Simulation summary

Within OFR2, Au₃CuRb₄O₈ (space group No. 8) (remark: doubtful: it includes the strain energy of another functional's geometry) is found to have an energy of mixing from RbCuO2 and RbAuO2 in the Cmcm structure of 5.158 meV/atom.